Formula, Symmetry, Theory, Remark, Alloy formation enthalpy from the Cmmm parent compounds Ba3Zr2SnO9 and Sr3Zr2SnO9 [meV/atom]
BaSr2Zr2SnO9, "Cmmm, No. 65", DFT-r2SCAN, doubtful: the cell and its end members may not have kept one structure, 1.618